Crystal; Symmetry; System; Method; Remark; Result
tetragonal ZnTiTa; P4/nmm, no. 129; -; HSE06; -; DOS within ~0.2 eV of EF 0.494 states/eV per atom
trigonal Nb2Ru; P-3m1, no. 164; pressure: 6 GPa; PET-OMAD-S (machine-learned potential); -; wavenumber of the lowest-lying optical phonon at the Brillouin zone centre (negative if imaginary) 161.5 cm^-1
rhombohedral KYS2; R-3m, no. 166; -; LDA; -; wavenumber of the lowest-lying optical phonon at the Brillouin zone centre (negative if imaginary) 115.2 cm^-1
Sr2HgO2Cl2; C2/m; -; r2SCAN; doubtful: two programs disagree under PBEsol; "cell parameter a 11.92 Å; distance from mercury to the closest atom in its first coordination shell 1.987 Å; maximum first-shell bond length around mercury 1.987 Å"